hexagonal ordered Ta₀.₂₅Nb₀.₇₅N in P6̄m2, (112̄0) slab, 6.0 Å thick film / DFT (PBE) / density of electronic states g(E) within roughly 0.2 eV on either side of the Fermi level 0.640 states/eV per atom
trigonal PtNiTe₂ in P3̄m1, (101̄0) slab, 14.5 Å thick film / DFT (PBE) / density of electronic states g(E) within roughly 0.2 eV on either side of the Fermi level 0.654 states/eV per atom
rhombohedral CoPd in R3̄m, (112̄0) slab, 6.6 Å thick film / DFT (PBEsol) / density of electronic states g(E) within roughly 0.2 eV on either side of the Fermi level 1.260 states/eV per atom / spin polarization ratio near the Fermi energy -73.39 % / maximum site-projected spin moment 1.986 Bohr magnetons
rhombohedral Hf₄C₃N in R3̄m / DFT (r2SCAN) / density of electronic states g(E) within roughly 0.2 eV on either side of the Fermi level 0.141 states/eV per atom